Simulation summary

r²SCAN gives hydrogen in an interstitial position next to a sulfur atom occupying a carbon lattice site in 4H-silicon carbide in No. 186 (4H, q = +1, C site (4 × Si at 1.89 Å)) (remark: such values missed their lab check) an initial-state C 1s binding-energy shift from the perfect crystal (mean over 2 atoms 1.9 Å from the defect's centre, the lower in value of 2 sorts there) of 0.17 eV, an initial-state C 1s binding-energy shift from the perfect crystal (one atom 1.9 Å from the defect's centre, the higher in value of 2 sorts there) of 0.38 eV, an initial-state C 1s binding-energy shift from the perfect crystal (one atom 3.6 Å from the defect's centre, the lower in value of 2 sorts there) of 0.04 eV, an initial-state C 1s binding-energy shift from the perfect crystal (mean over 2 atoms 3.6 Å from the defect's centre, the higher in value of 2 sorts there) of 0.23 eV, an initial-state C 1s binding-energy shift from the perfect crystal (mean over 3 atoms 3.7 Å from the defect's centre) of 0.56 eV and an initial-state C 1s binding-energy shift from the perfect crystal (one atom 4.8 Å from the defect's centre) of 0.57 eV.